First-principles data

We ran r²SCAN on V_Zn^{×} in BaCaZn2Ge2 in P-3m1 (24 atoms per supercell) and found that its average outward movement of the atoms coordinating the defect site is 0.047 Å and its maximum atomic displacement in the host lattice is 0.093 Å.

We ran r²SCAN on a neutral Co vacancy (9-fold site) in Hf3Co3Ga in Cmcm (42-atom cell) and found that its average outward movement of the atoms coordinating the defect site is -0.017 Å and its maximum atomic displacement in the host lattice is 0.237 Å.

We ran r²SCAN on V_P^{×} in TaPO5 in P4/nmm (28 atoms per supercell) and found that its average outward movement of the atoms coordinating the defect site is -0.099 Å and its maximum atomic displacement in the host lattice is 0.223 Å.

When Hg_Zn^{×} (next to 4 Te) in HgZnSeTe in P3m1 (32 atoms per supercell) is calculated with r²SCAN, the average outward movement of the atoms coordinating the defect site is 0.139 Å and the maximum atomic displacement in the host lattice is 0.280 Å.